Computed values

Formula	System	Functional	Remark	Harmonic frequency ω [1/cm]
a-SiO$_{2}$ with 4.1 surface OH sites per nm²	band of the Hf-N stretch of N bonded to two C and Hf (the highest in wavenumber of 3 such; one mode per cell) at the reacting site after the step O-H* + Hf(NEtMe)4 → O-Hf(NEtMe)3* + HNEtMe, supercell cross-section 1.5 nm²	rev-vdW-DF2	such values missed their lab check in r2SCAN+rVV10; one small patch, and a learned potential made the glass; the product may have lower forms	562